Calculated properties

Compound & Space group & System & Method & Result \\
\hline
Y4Te3Se4 & No. 12 & holes in the valence band & r2SCAN + SOC & Seebeck coefficient at 600 K and a carrier concentration of 1e+18 cm⁻³ 696 uV/K; Seebeck coefficient at 600 K and a carrier concentration of 1e+19 cm⁻³ 498 uV/K; Seebeck coefficient at 600 K and a carrier concentration of 1e+20 cm⁻³ 303 uV/K; Seebeck coefficient at 600 K and a carrier concentration of 1e+21 cm⁻³ 119 uV/K \\
gamma-SnF2 & - & holes in the valence band & HSE06 + SOC & Seebeck coefficient at 900 K and a carrier concentration of 1e+18 cm⁻³ 675 uV/K; Seebeck coefficient at 900 K and a carrier concentration of 1e+19 cm⁻³ 477 uV/K; Seebeck coefficient at 900 K and a carrier concentration of 1e+20 cm⁻³ 282 uV/K; Seebeck coefficient at 900 K and a carrier concentration of 1e+21 cm⁻³ 115 uV/K \\